compound & symmetry & case & method & remark & result \\
\hline
short-circuited SrRuO3/PbTiO3/SrRuO3 (001) capacitor with a tetragonal P4mm film and SrO-terminated electrodes & - & 17 cation planes thick, ending in TiO2, cubic perovskite SrRuO3 strained to fit the film, abrupt single-domain model, with Hf in place of all the outermost cations at its top interface, polarized away from the top interface & TASK on r²SCAN+rVV10 geometries & not checked against measurements; sensitive to spin; carriers spilled into the film in r2SCAN+rVV10, so barriers and fields reflect a pinned band edge, not the interface; sensitive to spin in the reference capacitor; carriers spilled into the film in r2SCAN+rVV10, so barriers and fields reflect a pinned band edge, not the interface in the reference capacitor & electron barrier shift ΔΦ_e at the upper interface (nonstoichiometric minus stoichiometric) -0.47 eV \\
reaction Ta(N(CH3)2)(NH3)* → Ta(N(CH3)2)* + NH3* on N-terminated ε-TaN(10-11) & - & - & harmonic transition-state theory on rev-vdW-DF2 & this method missed its lab check on barriers & log10 of the forward rate constant in s⁻¹ at 200 °C 4.6; log10 of the forward rate constant in s⁻¹ at 300 °C 6.0; log10 of the forward rate constant in s⁻¹ at 400 °C 7.0; log10 of the reverse reaction rate per site in s⁻¹ at unit coverages and 300 °C 3.0 \\
substitutional F on the O site in amorphous In-Zn-O (In:Zn = 1:5) & - & at an O site originally bonded to Zn at 1.94 Å, Zn at 1.94 Å, Zn at 2.03 Å, Zn at 2.14 Å & r2SCAN & a learned potential made the glass; not checked against measurements; one site in one model & energy change on filling the oxygen vacancy from ½F2 (charge 0 before and +1 after, Fermi level at the conduction band edge, negative if favourable) -5.14 eV; energy change on filling the oxygen vacancy from ½F2 (charge +2 before and +1 after, Fermi level at the conduction band edge, negative if favourable) -4.04 eV \\
zinc-blende SiGe & F-43m & vacancy of Si, an ordered alloy, charge -3, spin 1/2, about C2v symmetry & HSE06 & - & N↑ − N↓ summed over all Ge atoms 0.61 electrons; N↑ − N↓ summed over all Si atoms 0.39 electrons \\
pristine Cu(111) & - & band of the N-C stretch of C bonded to two C and N (mixed with the skeletal bend at C bonded to two C and N; C-C stretch of CH bonded to two C; one mode per cell) at the reacting site after the step aniline → NHPh* + H* (aniline dissociates at a bond to H), 0.9 nm² cell & r²SCAN+rVV10 & the product may have lower forms & mean bond length ⟨r⟩ of the stretching bonds 1.404 Å; k_∥ (Cartesian, interatomic, along the bond) 23.3 eV/Å²; relative weight of the specified vibration in the band 40 % \\
BaNi12B6 & R-3m & r2SCAN structure & LAK + Boltzmann transport with a constant mean free path & not checked against measurements & transverse orbital magnetoresistance Δρ/ρ at Bλ = 100 T nm (averaged over three axes) 2.5 %; transverse orbital magnetoresistance Δρ/ρ at Bλ = 1000 T nm (averaged over three axes) 49 %; longitudinal orbital MR ratio [ρ(B) − ρ(0)]/ρ(0) at Bℓ = 100 T nm, three-axis mean 1.2 %; longitudinal orbital MR ratio [ρ(B) − ρ(0)]/ρ(0) at Bℓ = 1000 T nm, three-axis mean 20 % \\
TiN(111), with a full layer of NH in the places of the next N & - & reaction N-H* + N-TiCl3* → (N)2TiCl2* + HCl (later ligand exchange; following N-H* + TiCl4 → N-TiCl3* + HCl; the grafted Ti is bonded to one N and two NH of the surface), 0.93 nm² cell & RPBE//r²SCAN+rVV10 & r2SCAN+rVV10 missed its lab check on barriers & barrier height with respect to an intermediate 0.48 eV; activation energy of the reverse reaction starting from an intermediate 0.25 eV; energetic span of the reaction path, desorption included (largest rise from any state to a later one) 0.48 eV \\
electron-impact ion-pair formation from gas-phase TiClBr giving TiCl⁺ and Br⁻ & - & - & PBE0-D3(BJ)//ωB97X-D3(BJ) & not checked against measurements & E_th (thermochemical, 0 K) 8.10 eV \\
clean a-HfO2 surface & - & HfCl4 adsorbed on a full inhibitor layer of (dimethylamino)trimethylsilane (bound by SiMe3(NMe2) → SiC3H9* + C2H6N*; 0.8 per nm²), 1.19 nm² cell & ωB97M-V//r²SCAN+rVV10 & not checked against measurements; one patch of a glass that a learned potential made & adsorption energy of the intact molecule, negative when bound -3.45 eV \\
O_i defect in amorphous In-Ga-Zn oxide, cation ratio In:Ga:Zn = 5:1:6 & - & at a site where it rests at charge 0 as a peroxide ion, with O bonded to Zn at 1.97 Å, Zn at 1.99 Å, and O bonded to In at 2.15 Å, In at 2.24 Å, Fermi level at the conduction band minimum, against ½O2 & HSE06 & a learned potential made the glass; not checked against measurements, and a related check on crystals missed; a single hole may be bound too weakly; one site in one model & formation energy in charge state -1 0.91 eV \\
the aqueous cleavage of the Si-O bond of SiF3-OSi(OH)F2 (a cluster model of SiO2) by F⁻ & - & 3 further explicit waters, etchant at 1 mol/L, an alternative to the lowest path found, associative path & PBE0-D3(BJ)/SMD//B3LYP-D4 & this method missed its lab check; rough, as a constrained structure stands in for a saddle; the vibrations don't confirm a saddle & Gibbs free energy barrier at 25 °C (largest rise from the reactants or any preceding minimum) 48.3 kJ/mol \\
InGaZnO4 in a low-density amorphous state at 5.24 g/cm³ & - & O atom (bonded to 1 In and 2 Ga; 3.00 Å from the defect) at an O vacancy (charge 0; the missing O was bonded to 2 Ga and 1 Zn; nearest metals Ga at 1.6 Å, Ga at 1.7 Å, Zn at 2.6 Å, Ga at 3.3 Å and Zn at 3.5 Å) & r2SCAN & not checked against measurements; a learned potential made the glass; with the core hole its sign may differ & O 1s XPS binding energy shift (initial-state approximation) referenced to the mean of all O sites in the defect-free film 0.30 eV; O 1s binding energy shift without final-state effects, relative to the same atom in the absence of the defect 0.06 eV \\
association complex formed by MoO2Br2 and Al(CH3)3 in the gas phase before they exchange ligands to yield MoO2(CH3)Br and Al(CH3)2Br & - & singlet & ωB97X-D3(BJ) & - & Al-Br bond distance (bond that forms during the reaction) 4.72 Å; Al-Br MBO (bond formed on reaction) 0.00 \\
surface reaction CH3CNC(ads) + O(ads) → CH2CNC(ads) + OH(ads) on Ru(0001) & - & - & RPBE//rev-vdW-DF2 & not checked against measurements & Δ_rE for separately adsorbed species 0.56 eV \\
amorphous InGaZnO_x (In/Ga/Zn molar ratio 4/2/3) & - & Ga atom (bonded to 4 O; 2.70 Å from the defect) at interstitial H (charge +1; as a hydroxyl; nearest metals In at 2.7 Å, Ga at 2.7 Å, In at 2.8 Å, In at 2.8 Å and Ga at 3.2 Å) & LAK on r²SCAN geometries & such values missed their lab check; a learned potential made the glass & ⁷¹Ga NMR quadrupolar coupling parameter C_Q 9.7 MHz \\
gaseous Ru(NH2)2 & - & name: diamidoruthenium & r²SCAN-D4//ωB97X-D3(BJ) & the singlet is spin-contaminated, so the true gap is probably about twice this; a ground state's spin is unsure & ΔE(triplet → singlet) excluding zero-point energy 0.28 eV \\
single fluorine solute atom on a substitutional site 4.0 Å below the (110) surface of rhodium & - & - & BEEF-vdW on rescaled rev-vdW-DF2 geometries & the same calculation in rev-vdW-DF2 missed its lab check on pure metals & substitution energy ΔE_sub (F source: HF gas minus 0.5 H2, Rh sink: solid Rh) 3.41 eV; E_seg (vs. equivalent site 5.2 Å deep, negative when this site is preferred) 0.02 eV \\
La-doped In2O3 (Ia-3, 9.5×10²⁰ cm⁻³, 3.12% of In sites substituted) & - & periodic array of neutral dopants, site beside 6 O, at the undoped r2SCAN lattice, site symmetry 2, no spin-orbit coupling & HSE06 on r²SCAN geometries & this method missed its lab check; another form is close in energy, and other methods may prefer it & theoretical bandgap shift upon doping, measured between the host-like band edges 0.134 eV \\
(2×1) Si(100) with Cl on every dimer atom, one each & - & etch step (*Si)2(*SiCl)Si• + BCl3(g) → (*Si)2(*SiCl)SiCl + BCl2(g) (the dangling bond taking Cl from BCl3), 1.18 nm² cell & r²SCAN+rVV10 & this method missed its lab check on barriers; semilocal DFT tends to lower or remove radicals' barriers & activation energy from the adsorbed state 1.00 eV; transition-state energy vs. reactants at infinite separation 0.70 eV; reverse barrier from the adsorbed products 0.08 eV; effective barrier including desorption, defined as the largest rise from any state to a later state 1.15 eV \\
gas-phase dissociative ionization e⁻ + P(OEt)2 → P(OEt) + OEt⁺ (rearranged) + 2 e⁻ & - & - & B2GP-PLYP-D3(BJ)//ωB97X-D3(BJ) & not checked against measurements & E_th (thermochemical, 0 K) 9.83 eV \\
splitting of a free SI2 molecule into neutral SI and I fragments & - & - & PBE0-D3(BJ)//ωB97X-D3(BJ) & not checked against measurements & BDE at 0 K 1.61 eV \\
gaseous AsH2(NCO) & - & - & PBE0-D3(BJ) & - & distance from the central As to the ligand H atom 1.522 Å; distance from the central As to the ligand N atom 1.851 Å; q_IAO of the central As 0.43 e; QTAIM charge on the central As 1.14 e \\
α-cristobalite SiO2(101) with 4.9 single Si-OH groups per nm² & - & reaction Ga-O-H* + Hf(NMe2)4 → Ga-O-Hf(NMe2)3* + HNMe2 (next cycle's ligand exchange; following O-H* + GaMe3 → O-GaMe2* + CH4 and then O-GaMe2* + H2O → O-GaMe(OH)* + CH4 and then O-GaMe(OH)* + H2O → O-Ga(OH)2* + CH4; the grafted Ga is bonded to one O and one OH of the surface), 1.63 nm² cell & RPBE//r²SCAN+rVV10 & not checked against measurements; other bonds change too & reaction energy ΔE, separated reactants → separated products -0.34 eV; energy change from separated reactants to products still adsorbed on the surface -0.89 eV; energy of desorption of the gaseous product 0.54 eV \\
a Ga vacancy with added H near the interface of amorphous HfO2 on amorphous InGa3Zn2O8 & - & 3.0 Å into the amorphous InGa3Zn2O8 from interface 1 & TASK & one site in one model; shallow levels aren't counted; the passivant doesn't stay bonded at the defect; includes a wider rearrangement of the stack; its depth differs with its charge & most stable defect charge state with the Fermi energy at the amorphous InGa3Zn2O8 valence-band edge 1 e; stable charge state at the CBM of amorphous InGa3Zn2O8 -2 e \\